Simulation summary

reaction RuCl2(CO)3* + Al* → RuCl(CO)3* + AlCl* on the Ru(0001) surface by optB88-vdW//rev-vdW-DF2 (remark: this method puts whole depositions too far uphill) → reaction energy for separately adsorbed reactants and products -0.98 eV
bare (001) face of TiSi2 in the C54 structure (Strukturbericht notation), reaction [C6H6N]* + HfCl4 → Cl* + [C6H6N]HfCl3 at a full inhibitor layer of aniline (bound by aniline → C6H6N* + H*; 4.5 per nm²), less one molecule per cell,, 1.57 nm² cell by optB88-vdW//r2SCAN+rVV10 (remark: not checked against measurements; the slab has a lower form) → reaction energy from the separated reactants to the separated products 0.58 eV
reaction Mo(OH)* → Mo* + OH* on Si-terminated hexagonal MoSi2(10-11) by rev-vdW-DF2 (remark: this method puts whole depositions too far uphill) → reaction energy for separately adsorbed reactants and products 0.34 eV
Si(111) with every top Si atom bearing a single H, etch step H(g) → H (on its neighbour Si), with none of the surface's bonds parted (the first reaction of H• near the Si-Si back bond of (*Si)3SiH), 1.15 nm² cell by r2SCAN+rVV10 (remark: not checked against measurements) → E(product) − E(separated reactants) -0.49 eV
reaction Rh(C2H5)(CO)2* + H* → Rh(CO)2* + C2H6* on the Rh(111) surface by r2SCAN+rVV10//rev-vdW-DF2 (remark: this method puts whole depositions too far uphill; the slab's lower magnetic state isn't used) → reaction energy for separately adsorbed reactants and products 0.23 eV
vitreous Al2O3, reaction Al-O + HCl → Al-Cl + H-O of one molecule with one Al-O bond, at one 1.88 Å bond picked for a low transition state, with the attacked Al bonded to 5 O, and the leaving O to 3 Al at angles of 94° and 131° to the bond by r2SCAN on r2SCAN+rVV10 geometries (remark: the same calculation in r2SCAN+rVV10 missed its lab check on reaction energies; a learned potential made the glass; other bonds change too; the search is unsure in glasses with a metal; the molecule falls apart with no barrier; the attacked bond doesn't fully break) → ΔEr with respect to the isolated gas molecule and the empty glass host (exothermic if < 0) -0.07 eV
SiH2Br2* → SiHBr2* + H* on the Si-terminated TaSi2(10-12) surface by RPBE//rev-vdW-DF2 (remark: not checked against measurements) → reaction energy for separately adsorbed reactants and products -0.33 eV
bare Mo(110) slab, reaction [C2H5O]* + HfCl4 → Cl* + [C2H5O]HfCl3 at a full inhibitor layer of ethanol (bound by EtOH → C2H5O* + ½ H2; 5.9 per nm²), less one molecule per cell,, 1.54 nm² cell by optB88-vdW//r2SCAN+rVV10 (remark: not checked against measurements; the reference layer relaxed to a lower form) → reaction energy to the adsorbed products, relative to the separated reactants -0.85 eV, reaction energy from the separated reactants to the separated products 0.26 eV
CH2NH2(a) → CHNH2(a) + H(a) on NiSi(111)-Ni/Si by optB88-vdW//rev-vdW-DF2 (remark: not checked against measurements) → reaction energy for separately adsorbed reactants and products -0.12 eV
decomposition of adsorbed Ir(C2H4)2 to adsorbed Ir(C2H4) and adsorbed C2H4 on Al/Ir-terminated IrAl(110) by RPBE//rev-vdW-DF2 (remark: this method puts whole depositions too far uphill) → reaction energy for separately adsorbed reactants and products -0.27 eV
reaction (Cp)* → CHCHCHCHCH* on Si-terminated MnP-type RhSi(011) (axes b < a < c) by RPBE//rev-vdW-DF2 (remark: not checked against measurements) → reaction energy for separately adsorbed reactants and products 0.79 eV
elementary step CH2NH* → CHNH* + H* on the Ni-terminated (100) surface of δ-Ni2Si (axes b < a < c) by r2SCAN+rVV10//rev-vdW-DF2 (remark: not checked against measurements) → reaction energy for separately adsorbed reactants and products 0.10 eV